## Sr4AuN2I (space group R-3m), neutral Au vacancy, 32-atom cell
LDA results
remark: doubtful: a missing or small moment may come from starting with too little spin, or none
net μ_spin per cell: 0.000 μ_B
largest local magnetic moment (spin contribution): 0.000 μ_B

## TaIrSi (space group Pnma, No. 62), substitutional Sc on the Ta site (Sc_Ta), 1 in 8
MACE-MPA-0 (machine-learned potential) results
substitution energy: -1.2 eV

## Sc6NiZn5 (space group Cmmm, No. 65), neutral Sc vacancy (V_Sc) (next to 1 Ni, 6 Sc and 7 Zn), 36-atom cell, from the pure elements
PBEsol results
formation energy: 2.3 eV

## (0001)-oriented MgMn2F6 surface (space group R-3, No. 148), 20.3 Å film
TM results
largest local magnetic moment (spin contribution): 4.584 μ_B

## (100)-oriented AcBr2I surface (space group Cmcm, No. 63), 9.6 Å film
HSE06 results
mean NN distance: 3.109 Å
z_max − z_min of the slab's atomic positions: 7.522 Å
closest atom–atom distance: 3.031 Å

## Sr2ZnO3 (space group Immm, No. 71), substitutional N on the O site (N_O) (next to 1 Zn), 1 in 15
BLYP+D3 results
remark: doubtful: it includes the strain energy of another functional's geometry
substitution energy: 4.8 eV

## YPtPdIn (space group P63mc, No. 186), neutral Pd vacancy (V_Pd), 32-atom cell
HSE06 results
DOS within ~0.4 eV of E_F: 0.483 states/eV per atom

## Ba2CoN2 (space group I4/mmm, No. 139)
r2SCAN results
magnetic moment per atom: 0.6 μ_B/atom

## NbTi2Te6 (space group C2/m, No. 12)
MS-PBEl results
remark: doubtful: it includes the strain energy of another functional's geometry
formation energy from the elements: -0.6 eV atom⁻¹

## PbSn3Te2Se2 (space group Cmmm, No. 65)
SG4 results
remark: doubtful: the cell and its end members may not have kept one structure
ΔH_mix relative to PbSn3Te4 (Cmmm) and PbSn3Se4 (Cmmm): 41.53 meV per atom

## (100)-oriented La2ScTe2S2 surface (space group I4/mmm, No. 139), 4.8 Å film
HSE06 results
theoretical energy gap: 0.0 eV

## Cd2HgZn3S6 (space group P3m1), Sb substituting for S (next to 1 Hg and 3 Zn), 1 in 18
RS-DDH results
remark: doubtful: a missing or small moment may come from starting with too little spin, or none
net μ_spin per cell: 0.000 μ_B
largest local magnetic moment (spin contribution): 0.000 μ_B

## (101)-oriented Pd5Ag surface (space group P4/mmm, No. 123), 10.7 Å film
HSE06 results
WF: 4.9 eV

## Y2PdAg (space group P4/mmm), (110) surface, 19.8 Å film
r2SCAN results
surface energy σ: 1.0 J/m2

## La2PtCuGe4 (space group C2, No. 5), substitutional K on the La site (K_La) (next to 4 Cu, 10 Ge and 1 Pt), 1 in 8
PET-MAD-S 1.6 (machine-learned potential) results
substitution energy: 2.2 eV

## MgZnTe2 (space group Pnma), (001) surface, 11.5 Å film
PET-OMat-S (machine-learned potential) results
surface energy σ: 0.3 J/m2